* CaAl2Si2 (space group P-3m1), (11-20) surface, 6.2 Å film: DFT-PBE mean density of states in a window of roughly ±0.2 eV centred on EF 0.261 states/eV per atom